LiMn3O8Zn2 (space group C2/m, No. 12) by r2SCAN+U -> CBM effective mass 0.69 mₑ
BrOPa (space group C2/m, No. 12) by r2SCAN+rVV10 -> magnitude of e²qQ/h at the Br site 25.3 MHz, highest NQR transition frequency for Br 12.7 MHz
AsScSe (space group Pnma, No. 62) by r2SCAN -> elastic stiffness constant C11 161 GPa, elastic stiffness constant C12 60.4 GPa, elastic stiffness constant C13 56.2 GPa, elastic stiffness constant C22 166 GPa, elastic stiffness constant C23 55.2 GPa, elastic stiffness constant C33 107 GPa
Ag7Au2In2Sn (space group Imm2, No. 44) by r2SCAN -> bare Drude plasma energy 5.99 eV, minimum unscreened ħω_p over polarizations 4.63 eV, localized surface plasmon resonance quality factor −ε1/ε2 at 633 nm 1.0, opaque-surface solar absorptance α_sol 25 %, light transmittance τv of a 10 nm layer 30 %, spectral width of the hyperbolic regime 0.00 eV